Computed values

According to PBE+D3(BJ), an atomically thin sheet of Ga2TeSe (R3m) (2 ML) has a cleavage energy of 0.33 J m⁻².
At the PBE+D3(BJ) level, an atomically thin sheet of 4H-GaSe (layer count 1) shows a cleavage energy of 0.30 J m⁻².
At the PBE+D3(BJ) level, an atomically thin sheet of AgP2SbSe6 (C2) (layer count 1) shows a cleavage energy of 0.32 J m⁻².
According to PBE+D3(BJ), an atomically thin sheet of In4Se3S (Cm) (layer count 1) has a cleavage energy of 0.30 J m⁻².
At the PET-OMAD-S+D3(BJ) (machine-learned potential) level, an atomically thin sheet of NbS2Cl2 (C2/m) (2 ML) shows a cleavage energy of 0.45 J m⁻².
At the vdW-DF-cx level, a sheet of BN (P-6m2) (2 layers) shows a cleavage energy of 0.43 J m⁻².
At the r2SCAN+D3(BJ) level, an atomically thin sheet of MoNbS4 (Cm) (layer count 1) shows a cleavage energy of 0.49 J m⁻².
At the PBE+D3(BJ) level, a sheet of SnSSe (P3m1) (3 layers) shows a cleavage energy of 0.37 J m⁻².
At the PBE+D3(BJ) level, an atomically thin sheet of TiHfS2Se2 (Pm) (layer count 1) shows a cleavage energy of 0.45 J m⁻².
According to PBE+D3(BJ), a sheet of BiSbSeTe2 (R3m) (2 layers) has a cleavage energy of 0.49 J m⁻².
At the PBE+D3(BJ) level, a sheet of HfTaS2Se2 (Pm) (1 layer) shows a cleavage energy of 0.51 J m⁻².
At the PBE+D3 level, an atomically thin sheet of BiSbSTe2 (C2/m) (2 ML) shows a cleavage energy of 0.31 J m⁻².
According to MACE-MPA-0+D3(BJ) (machine-learned potential), a sheet of TiRhCl6 (C2) (1 layer) has a cleavage energy of 0.31 J m⁻².
According to r2SCAN+D3(BJ), an atomically thin sheet of Sb4SeTe5 (P2/m) (layer count 1) (remark: doubtful) has a cleavage energy of 0.32 J m⁻².
According to PBE+D3(BJ), a sheet of MoSeTe (Pm) (1 layer) has a cleavage energy of 0.50 J m⁻².
At the PBE+D3(BJ) level, an atomically thin sheet of TaSe2 (P63/mmc) (layer count 1) shows a cleavage energy of 0.55 J m⁻².
At the PET-MAD-S 1.6+D3(BJ) (machine-learned potential) level, an atomically thin sheet of BiSbTe3 (P21/m) (layer count 1) shows a cleavage energy of 0.33 J m⁻².
At the r2SCAN+rVV10 level, an atomically thin sheet of 3R-MoSSe (2 ML) shows a cleavage energy of 0.42 J m⁻².
At the PBE+D3(BJ) level, a sheet of InGaSeTe (P3m1) (1 layer) shows a cleavage energy of 0.43 J m⁻².
According to r2SCAN+D3(BJ), an atomically thin sheet of Bi5SbTe9 (Cm) (layer count 1) has a cleavage energy of 0.31 J m⁻².
At the MACE-MPA-0+D3(BJ) (machine-learned potential) level, an atomically thin sheet of In4Te2SeS (Pm) (layer count 1) shows a cleavage energy of 0.28 J m⁻².
At the LDA level, an atomically thin sheet of 1T-HfSe2 (P-3m1) (2 ML) shows a cleavage energy of 0.24 J m⁻².
According to PBE+D3(BJ), an atomically thin sheet of 3R-MoS2 (R3m) (layer count 1) has a cleavage energy of 0.53 J m⁻².
At the optB88-vdW level, an atomically thin sheet of SnTiS2Se2 (P2/m) (layer count 1) (remark: doubtful: it includes the strain energy of another functional's geometry) shows a cleavage energy of 0.35 J m⁻².